Simulation summary

Calculations on a B adatom on Ta(110) with r²SCAN+rVV10 yield a minimum adatom–Ta distance in the ground-state adsorption geometry of 2.14 Å, an adatom height at the lowest-energy site, relative to the outermost atom of the clean surface of 0.57 Å, a Bader charge in the most favourable adsorption site of -1.45 e and an abs(m<sub>s</sub>) of the adatom from Hirshfeld partitioning, lowest-energy adsorption site of 0.00 μB.